Calculated properties

the rupture of the Zr–N bond of ZrF3-NHZr(OH)3 (a molecular model of the oxidised surface of zirconium nitride) by the HF2⁻ anion in water (3 further explicit waters, etchant at 1 mol/L, a path on which the metal first binds the new group) was studied in PBE0-D3(BJ)/SMD//B3LYP-D4 (remark: this method missed its lab check; the change with temperature is unreliable; another path, with a much lower barrier, may be taken instead; the metal has fewer neighbors than in many solids, so may react far more easily than its film; the metal may hold too few waters; ωB97M-V's barriers on metals are below measured ones; forms with a further bridge, which can be much lower, were left out), where its per-bond log10 TST rate (rate in s⁻¹) for 1 M etchant at T = 80 °C equals 1.7.
the oxidation of the SiGe model compound Ge(SiH3)(OH)2–H at the Ge–H bond with HO2⁻ in aqueous solution (3 further explicit waters, etchant at 1 mol/L, one-step oxidation) was studied in LC-ωPBE-D3(BJ)/SMD//B3LYP-D4 (remark: this method missed its lab check; the change with temperature is unreliable; ωB97M-V's barriers for Ge and SiGe are far above those from measured etch rates), where its per-bond log10 TST rate (rate in s⁻¹) for 1 M etchant at T = 80 °C equals -7.3.
Within LC-ωPBE-D3(BJ)/SMD//B3LYP-D4, Si–Ge bond cleavage in SiH(GeH3)2-GeH3 (a cluster model of SiGe) by HF in aqueous solution (3 further explicit waters, etchant at 1 mol/L, associative path) (remark: this method missed its lab check; the change with temperature is unreliable; ωB97M-V's barriers for Ge and SiGe are far above those from measured etch rates) is found to have a per-bond log10 TST rate (rate in s⁻¹) for 1 M etchant at T = 80 °C of -6.7.
Within PBE0-D3(BJ)/SMD//B3LYP-D4, HF2⁻ attack on a GeF3-OGe(OH)3 cluster representing GeO2 with Ge–O bond rupture in aqueous medium (3 further explicit waters, etchant at 1 mol/L, associative path) (remark: this method missed its lab check; the change with temperature is unreliable) is found to have a per-bond log10 TST rate (rate in s⁻¹) for 1 M etchant at T = 80 °C of 6.5.